Computed values

Calculations on In$_4$Ga$_3$P$_3$As$_4$ (R3m, no. 160) (+1.5% uniaxial strain along [0001]) with PBE0 yield an atomic volume of 25 Å³ per atom.